Simulation summary

Formula; Symmetry; Case; Method; Remark; Electron effective mass m* [m₀]
cesium palladium telluride Cs2PdTe2; Immm; -; WC; -; 0.59
C6H9N3S2; P21; +1.2% (001) biaxial strain; HSE06+D3(BJ); -; 2.34
CdAl2O4; Imma; +4.5% biaxial strain in the (001) plane, other dimensions held; r²SCAN+SOC; -; 0.29
C16H10ZnN4O2; P-1; -; rVV10; doubtful; 4.25
ScAgCr2O8; I-4m2; at 12 GPa; hybrid DFT (HSE06); -; 1.18
Föppl-structure LiO; -; uniaxially strained by -0.75% along [1-100]; AM05; -; 0.89
strontium copper oxide SrCu2O2; I41/amd; +3% (100) biaxial strain; DFT-PBEsol; -; 0.32
sodium silver aluminum chloride NaAg2AlCl6; Fm-3m; -; MS-B86bl; -; 0.44
Cs2HfBr5I; I4mm; under biaxial strain of +2% in the (110) plane, other dimensions fixed; HLE17; doubtful; 2.89
potassium barium tin iodide K2BaSnI6; R3; -; hybrid DFT (HSE06); -; 0.84
C22H12N2O2S; P-1; at a pressure of 1 GPa; rVV10; doubtful; 4.35
CuAg2VS3Se; Cm; -; hybrid DFT (HSE06); doubtful; 3.91